r2SCAN+rVV10 gives NH$_4$NiWSe$_4$ [P1] a m$_e$* of 3.70 m₀.
DFT-r2SCAN gives intermetallic Pd$_6$AuZn [P4/mmm] a number of 4d electrons per palladium atom in filled states of 9.4, a barycentre of the filled part of the Pd 4d band referenced to the Fermi energy of -2.47 eV, a number of 5d electrons per gold atom in filled states of 9.7, a barycentre of the filled part of the Au 5d band referenced to the Fermi energy of -4.15 eV, a number of 3d electrons per zinc atom in filled states of 10 and a barycentre of the filled part of the Zn 3d band referenced to the Fermi energy of -6.96 eV.
r2SCAN+rVV10 predicts that the potassium lead neptunium chloride KPbNpCl$_6$ [P$\bar{3}$1c] has a minimum Np–Cl interatomic distance of 2.75 Å, a minimum Pb–Cl interatomic distance of 2.89 Å and a minimum K–Cl interatomic distance of 3.10 Å.
r2SCAN + spin-orbit coupling predicts that KLaSe4 [P4/nbm] has a r2SCAN-calculated gap including spin-orbit effects of 1.12 eV.